## Al11Ti5 (P4mm, no. 99), aluminum-site lead (site 7 of 7), 1 out of 22
DFT-HSE06 results
DOS near E_F (about ±0.4 eV): 0.317 states/eV per atom

## ZnCu4Ca2Ge3 (P-4m2, no. 115)
vdW-DF-cx results
DOS near E_F (about ±0.4 eV): 0.403 states/eV per atom

## Ru2CaS4O2 (C2, no. 5)
DFT (LDA) results
DOS near E_F (about ±0.4 eV): 0.632 states/eV per atom

## Mn4FePtNi4 (P4mm), (110) surface, 8.2 Å film
DFT-r2SCAN results
surface energy γ: 2.03 J/m^2

## Pt3TiSi6 (P3m1, no. 156)
DFT-r2SCAN results
average volume per atom: 16.1 Å³ per atom

## Pd4Mo4VTi3 (I4mm, no. 107)
SevenNet-0 (machine-learned potential) results
average volume per atom: 15.5 Å³ per atom

## (11-20) Sn3Au3CuIn2 surface (P3m1, no. 156), film 6.9 angstroms in thickness
DFT-r2SCAN results
vacuum work function: 4.37 eV

## NaAlP2Se6 (C2)
r2SCAN+rVV10 results
electron band mass: 0.33 m_e

## Fr3YLu2S6 (C2/m)
r2SCAN+SOC results
average volume per atom: 29.0 Å³ per atom

## (010) InTeS surface (Cmcm, no. 63), film 13.8 angstroms in thickness
DFT-PBEsol results
surface energy γ: 0.67 J/m^2

## Co2TaTi (P4/mmm, no. 123), neutral titanium antisite on the tantalum site, 32-atom supercell
r2SCAN+rVV10 results
DOS near E_F (about ±0.4 eV): 0.758 states/eV per atom

## MnC6N6H8O2 (C2/m, no. 12), neutral oxygen vacancy, 46-atom supercell
r2SCAN+rVV10 results
remark: doubtful: a label or description may not fit the structure that was computed
average outward displacement of the defect's nearest neighbors: -0.746 Å

## CdSbI (P21/m), sheet, 2 layers
TASK results
valence band maximum below the vacuum level: 5.39 eV

## Cr3V5, slab model of the (110) surface, ~8 Å thick, outermost Cr replaced by Ti
DFT-HSE06 results
calculated electronic band gap: 0.00 eV

## NpPt (Cmcm), (010) surface, 10.3 Å film
rMS-RPBEl results
DOS near E_F (about ±0.2 eV): 3.393 states/eV per atom
spin polarization P close to the Fermi level: 81.60 %
maximum local spin moment: 3.829 μ_B

## ZnSn2O3 (Pmmn, no. 59), ultrathin sheet, 1-layer
DFT-r2SCAN results
valence band maximum below the vacuum level: 5.54 eV

## Ta3Nb2C5 (Immm)
DFT-HSE06 results
remark: doubtful: it includes the strain energy of another functional's geometry
E_f: -0.73 eV atom⁻¹

## Cd4HgSeTe4 (Cm), (010) surface, 9.1 Å film
TM results
valence band maximum below the vacuum level: 5.31 eV

## AuCo2Te4 (I41/amd, no. 141), tellurium-site bromine, 1 out of 16
vdW-DF3-opt1 results
remark: doubtful: it includes the strain energy of another functional's geometry
substitutional energy: 0.07 eV

## palladium, substitutional arsenic, 1 out of 27
DFT-r2SCAN results
unit-cell parameter a: 3.907 Å
⟨d_NN⟩ (dopant site, 12-fold coordination): 2.748 Å
change in average atomic volume: 0.090 %

## HfTiSSe3 (Pm), sheet, 3 layers
HSE06+D3(BJ) results
calculated min. direct gap: 0.653 eV

## SnAu3Sc4 (R-3m, no. 166), tin-site aluminum, 1 out of 4
DFT-PBEsol results
DOS near E_F (about ±0.4 eV): 0.852 states/eV per atom

## ordered CdS0.875Se0.125 (Pmm2, no. 25), neutral cadmium vacancy (site 1 of 6), 32-atom supercell, elemental reference states
DFT-HSE06 results
remark: doubtful: it includes the strain energy of another functional's geometry
energy of formation: 5.10 eV

## (11-20) BiLuO2 surface (R-3m, no. 166), film 6.8 angstroms in thickness
DFT-PBEsol results
surface energy γ: 0.99 J/m^2